* amorphous HfO2 with 6.7×10¹⁴ OH/cm², reaction [C6H6N]* + InMe3 → Me* + [C6H6N]InMe2 (InMe3 = trimethylindium) at a full inhibitor layer of aniline (bound by aniline + OH* → C6H6N* + H2O; 4.2 per nm²), less one molecule per cell,, 1.19 nm² cell, gas at 10 Pa: transition-state theory on rev-vdW-DF2//r2SCAN+rVV10 (remark: not checked against measurements; from a constrained structure, not a true saddle; one patch of a glass that a learned potential made; the products lie above the transition state; with estimated vibrations) log10 of the rate constant of the reaction from the adsorbed state in s⁻¹ (250 °C) -0.3
* bare W(110), reaction Mo(NtBu)2(NMe2)2 → Mo(NtBu)2(NMe2)* + NMe2* (Mo(NtBu)2(NMe2)2 = bis(tert-butylimido)bis(dimethylamido)molybdenum) at a full inhibitor layer of aniline (bound by aniline → C6H6N* + ½ H2; 2.7 per nm²), less one molecule per cell,, 1.48 nm² cell, gas at 10 Pa: transition-state theory on optB88-vdW//r2SCAN+rVV10 (remark: not checked against measurements; an unconfirmed saddle; with estimated vibrations) log10 of the rate constant of the reaction from the adsorbed state in s⁻¹ (250 °C) -1.0
* bare Cu(111) slab, reaction [C8H17S]* + Ru(tmm)(CO)3 → [C8H17S]Ru(tmm)(CO)2* + CO (Ru(tmm)(CO)3 = tricarbonyl(trimethylenemethane)ruthenium) at a full inhibitor layer of 1-octanethiol (bound by OctSH → C8H17S* + ½ H2; 6.1 per nm²), less one molecule per cell,, 1.48 nm² cell, gas at 10 Pa: transition-state theory on rev-vdW-DF2//r2SCAN+rVV10 (remark: not checked against measurements; a structure isn't fully relaxed; from a constrained structure, not a true saddle; other bonds change too; with estimated vibrations) log10 of the rate constant of the reaction from the adsorbed state in s⁻¹ (250 °C) -20.2, log10 of the reaction probability per collision (250 °C) -34.0
* amorphous SiO2 with 4.1 OH per nm², reaction O-[C10H23Si]* + Hf(NMe2)4 → O-Hf(NMe2)3* + [C10H23Si]NMe2 (Hf(NMe2)4 = tetrakis(dimethylamido)hafnium) at a full inhibitor layer of (dimethylamino)dimethyl(octyl)silane (bound by SiMe2(nOct)(NMe2) + H* → SiC10H23* + C2H7N; 2.8 per nm²), less one molecule per cell,, 1.45 nm² cell, gas at 10 Pa: transition-state theory on HSE06-D3(BJ)//r2SCAN+rVV10 (remark: not checked against measurements; a higher saddle may lie on the way; an unconfirmed saddle; one patch of a glass that a learned potential made; the reference layer relaxed to a lower form; the slab has a lower form; with estimated vibrations) log10 of the rate constant of the reaction from the adsorbed state in s⁻¹ (250 °C) -16.1